DFT results

Crystal & Space group & Case & Theory & Result \\
\hline
cobalt metaborate (CoB$_2$O$_4$) & No. 15 & - & r2SCAN+U and HSE06 & max. polar LO freq. 1255 cm-1 \\
SrAl2TeO6 & C2/c & at 300 K & r²SCAN & lattice contribution to the thermal conductivity 5.6 W/(m K); isotopically pure lattice thermal conductivity 5.6 W/(m K); lattice thermal conductivity including grain-boundary scattering (100 nm grains) 3.7 W/(m K); phonon thermal diffusivity 2.6 mm²/s; isochoric heat capacity per unit volume 2.16 MJ/(m³ K); specific-heat-weighted anharmonic phonon linewidth in percent of frequency 1.7 \\
NaAgZr$_2$F$_{11}$ & No. 2 & - & r²SCAN & F$_{vib}$(50 K) 47 meV per atom; F$_{vib}$(100 K) 44 meV per atom; F$_{vib}$(200 K) 29 meV per atom; F$_{vib}$(298 K) 4 meV per atom; F$_{vib}$(600 K) -110 meV per atom; F$_{vib}$(1000 K) -319 meV per atom \\
MgCdSeS & No. 160 & - & r2SCAN+rVV10 & highest lattice vibrational frequency 356 cm-1; highest LO phonon frequency at Γ 356 cm-1; average phonon frequency ⟨ω⟩ 182 cm-1; Debye temperature from the first moment of the phonon density of states 350 K; largest phonon band gap 11 cm-1; vibrational energy at 0 K 33.9 meV per atom \\
thallium metavanadate (TlVO$_3$) & No. 57 & - & r²SCAN & clamped-ion dielectric permittivity ε(∞) 4.29; refr. index 2.07; linear birefringence 0.059; below-bandgap Fresnel reflectance 0.122; clamped-ion polarisability 10.4 Å³ per formula unit; max. polar LO freq. 982 cm-1 \\
Zr3O3N2 & Cm & at 600 K & r²SCAN & median mean free path of heat-carrying phonons 33 nm; median v$_g$ (heat carriers) 3.5 km/s; thermal-conductivity-weighted median phonon lifetime 7.9 ps \\
Na2Er2O(BO3)2 & P21/c & at 300 K & r²SCAN & lattice contribution to the thermal conductivity 1.5 W/(m K); isotopically pure lattice thermal conductivity 1.5 W/(m K); lattice thermal conductivity including grain-boundary scattering (100 nm grains) 1.3 W/(m K); phonon thermal diffusivity 0.58 mm²/s; isochoric heat capacity per unit volume 2.62 MJ/(m³ K); specific-heat-weighted anharmonic phonon linewidth in percent of frequency 3.7 \\
La$_2$PdS$_3$ & No. 15 & CB electrons & r2SCAN+SOC & (PF/τ)_max (300 K, abs(S) ≥ 100 μV/K) 2.8 ×10¹⁰ W/(m K² s); (PF/τ)_max (600 K, abs(S) ≥ 100 μV/K) 7.5 ×10¹⁰ W/(m K² s); (PF/τ)_max (900 K, abs(S) ≥ 100 μV/K) 14 ×10¹⁰ W/(m K² s) \\
strontium aluminosilicate (SrAl$_2$Si$_2$O$_8$) & No. 15 & - & r²SCAN & c$_V$(298 K) 0.642 J g⁻¹ K⁻¹ \\
α-BaZr(PO$_4$)$_2$ & - & - & r²SCAN & distance between the nearest phosphorus and oxygen atoms 1.51 Å; distance between the nearest zirconium and oxygen atoms 2.03 Å; distance between the nearest barium and oxygen atoms 2.82 Å \\
Ce$_2$N$_2$Se & No. 164 & at 300 K & r²SCAN & frequency ω at which the normalized cumulative κ$_L$ of 100 nm grains reaches 50% 91 cm-1; frequency ω at which the normalized cumulative κ$_L$ of 100 nm grains reaches 90% 143 cm-1 \\
CaCu$_2$Ge$_2$ & No. 139 & - & r²SCAN & mean phonon frequency ⟨ω⟩ for Ca atoms 170 cm-1; mean phonon frequency ⟨ω⟩ for Cu atoms 138 cm-1; mean phonon frequency ⟨ω⟩ for Ge atoms 167 cm-1 \\